First-principles data

Rb2ThF6 in P-62m, Pr substitutional on Th
functional: r²SCAN with HSE06 band edges
remark: further charges may be stable
zero phonon line (electron capture at charge 0): 6.02 eV
relaxation energy (electron capture at charge 0): 2.75 eV
mean phonon energy (electron capture at charge 0): 45 meV
lower bound on the Huang Rhys factor (electron capture at charge 0): 60.8
classical barrier to nonradiative capture (electron capture at charge 0): 0.97 eV
emission peak if radiative (electron capture at charge 0): 3.27 eV

Mg6ZrO8 in Fm-3m, H interstitial
functional: r²SCAN with HSE06 band edges
remark: The perfect crystal gains by a distortion that a defect or a carrier set off in another calculation, so it is probably unstable at 0 K, and these numbers are for the undistorted form
zero phonon line (hole capture at charge 0): 4.79 eV
relaxation energy (hole capture at charge 0): 1.26 eV
mean phonon energy (hole capture at charge 0): 78 meV
lower bound on the Huang Rhys factor (hole capture at charge 0): 16.1
classical barrier to nonradiative capture (hole capture at charge 0): 2.48 eV
emission peak if radiative (hole capture at charge 0): 3.53 eV

4H-SiC in P63mc, Ta on Si's site, site 2a at 0 0 0
functional: r²SCAN with HSE06 band edges
remark: further charges may be stable
zero phonon line (hole capture at charge 0): 2.35 eV
relaxation energy (hole capture at charge 0): 0.34 eV
mean phonon energy (hole capture at charge 0): 80 meV
lower bound on the Huang Rhys factor (hole capture at charge 0): 4.2
classical barrier to nonradiative capture (hole capture at charge 0): 2.95 eV
emission peak if radiative (hole capture at charge 0): 2.00 eV

AlICl6 in P21, Al vacancy
functional: r²SCAN+rVV10 with HSE06 band edges
zero phonon line (electron capture at charge 0): 2.12 eV
relaxation energy (electron capture at charge 0): 0.27 eV
mean phonon energy (electron capture at charge 0): 30 meV
lower bound on the Huang Rhys factor (electron capture at charge 0): 8.8
classical barrier to nonradiative capture (electron capture at charge 0): 3.22 eV
emission peak if radiative (electron capture at charge 0): 1.86 eV

germanium disulfide in P4_2/nmc, N substitutional on S
functional: r²SCAN+rVV10 with HSE06 band edges
zero phonon line (electron capture at charge 0): 1.29 eV
relaxation energy (electron capture at charge 0): 0.52 eV
mean phonon energy (electron capture at charge 0): 44 meV
lower bound on the Huang Rhys factor (electron capture at charge 0): 11.8
classical barrier to nonradiative capture (electron capture at charge 0): 0.28 eV
emission peak if radiative (electron capture at charge 0): 0.77 eV

YBS3O12 in C2/c, Ge substitutional on B
functional: r²SCAN with HSE06 band edges
zero phonon line (electron capture at charge +1): 3.85 eV
relaxation energy (electron capture at charge +1): 2.87 eV

calcium selenogallate in Fddd, native Ga interstitial
functional: r²SCAN with HSE06 band edges
remark: further charges may be stable
zero phonon line (electron capture at charge +3): 2.48 eV
relaxation energy (electron capture at charge +3): 1.06 eV
mean phonon energy (electron capture at charge +3): 13 meV
lower bound on the Huang Rhys factor (electron capture at charge +3): 80.4
classical barrier to nonradiative capture (electron capture at charge +3): 0.47 eV
emission peak if radiative (electron capture at charge +3): 1.42 eV

Mg2ZnSeS2 in Cmc2_1, Li substitutional on Zn
functional: r²SCAN with HSE06 band edges
remark: further charges may be stable
zero phonon line (electron capture at charge 0): 2.68 eV
relaxation energy (electron capture at charge 0): 0.73 eV
mean phonon energy (electron capture at charge 0): 29 meV
lower bound on the Huang Rhys factor (electron capture at charge 0): 24.9
classical barrier to nonradiative capture (electron capture at charge 0): 1.31 eV
emission peak if radiative (electron capture at charge 0): 1.95 eV

MgSeO4 in Pnma, S on O's site, site 4c at 0.12 0.25 0.79
functional: r²SCAN with HSE06 band edges
remark: further charges may be stable
zero phonon line (electron capture at charge +1): 3.58 eV
relaxation energy (electron capture at charge +1): 1.41 eV
mean phonon energy (electron capture at charge +1): 56 meV
lower bound on the Huang Rhys factor (electron capture at charge +1): 25.0
classical barrier to nonradiative capture (electron capture at charge +1): 0.83 eV
emission peak if radiative (electron capture at charge +1): 2.17 eV

YBiO3 in R3c, interstitial Y
functional: r²SCAN with HSE06 band edges
zero phonon line (hole capture at charge +2): 2.69 eV
relaxation energy (hole capture at charge +2): 1.64 eV
mean phonon energy (hole capture at charge +2): 24 meV
lower bound on the Huang Rhys factor (hole capture at charge +2): 67.2
classical barrier to nonradiative capture (hole capture at charge +2): 0.17 eV
emission peak if radiative (hole capture at charge +2): 1.05 eV

2H-tungsten disulfide, Sn substitutional on S
functional: HSE06
zero phonon line (electron capture at charge 0): 0.92 eV
relaxation energy (electron capture at charge 0): 0.15 eV
mean phonon energy (electron capture at charge 0): 20 meV
lower bound on the Huang Rhys factor (electron capture at charge 0): 7.5
classical barrier to nonradiative capture (electron capture at charge 0): 0.96 eV
emission peak if radiative (electron capture at charge 0): 0.77 eV

rutile SnO2 in P42/mnm, S on O's site
functional: r²SCAN with HSE06 band edges
remark: further charges may be stable
zero phonon line (electron capture at charge +1): 1.67 eV
relaxation energy (electron capture at charge +1): 0.70 eV
mean phonon energy (electron capture at charge +1): 57 meV
lower bound on the Huang Rhys factor (electron capture at charge +1): 12.3
classical barrier to nonradiative capture (electron capture at charge +1): 0.33 eV
emission peak if radiative (electron capture at charge +1): 0.97 eV